Simulation summary

When MoGe (space group Cmcm, #63) (using the MoSi cell parameters) is calculated with HSE12, the density of states within about 0.2 eV of the Fermi energy is 0.287 states/eV per atom and the mean magnitude of the group velocity on the Fermi surface is 4.720 10⁵ m/s. We ran PBEsol on Nb5Ti (space group C2/m, #12) and found that its K_0 is 168 GPa. When TiRhPdAg (space group Pmmm) is calculated with HSE06, the polycrystalline transverse sound velocity is 2.939 km s⁻¹ and the Debye temperature from elastic constants is 396.8 K. We ran PBEsol on Ag3AsS4 (space group I-42m, #121) and found that its elastic modulus C33 is 76.12 GPa, its elastic modulus C44 is 18.23 GPa, its Poisson's ratio (Voigt–Reuss–Hill average) is 0.397, its polycrystalline longitudinal sound velocity is 4.098 km s⁻¹, its polycrystalline transverse sound velocity is 1.692 km s⁻¹ and its Debye temperature from elastic constants is 203.9 K. When FeAuBi3 (space group P2_1/m, #11) is calculated with r²SCAN, the crystal density is 11.50 g/cc, the average nearest-neighbor distance is 2.765 Å, the lattice constant a is 7.917 Å, the unit cell dimension b is 4.088 Å, the c is 7.959 Å and the angle β between the conventional lattice vectors a and c is 99.40 deg. We ran PBEsol on SrCdIn (space group C2/m, #12) and found that its K_0 is 41 GPa. We ran PBEsol+DMFT on MnFePtGa (space group F-43m, #216) (using the MnFeNiGa cell parameters) and found that its largest long-lived d-shell local moment in the paramagnetic state is 3.190 Bohr magnetons and its largest instantaneous d-electron local moment is 3.414 Bohr magnetons. When V2Sn (space group I4/mmm, #139) is calculated with OFR2, the cell volume per atom is 15.5 A^3/atom.